Computed values

With DFT (PBE), we obtain for Sr2RuSnO6 (No. 87) (remark: not the ground state) a calculated density of 6.197 g/cc, an average nearest-neighbor distance of 2.130 Å, an a of 5.671 Å, a cell parameter along the c axis of 8.181 Å and an average distance from the Ru site to its 6 nearest neighbors of 2.019 Å.
With DFT (PBEsol), we obtain for PbSi<sub>5</sub>C<sub>3</sub>Ge<sub>3</sub> (P3m1, no. 156) a calculated density of 5.366 g/cc, an average nearest-neighbor distance of 2.205 Å, an a of 3.119 Å, a cell parameter along the c axis of 22.09 Å and an average distance from the Pb site to its 10 nearest neighbors of 3.182 Å.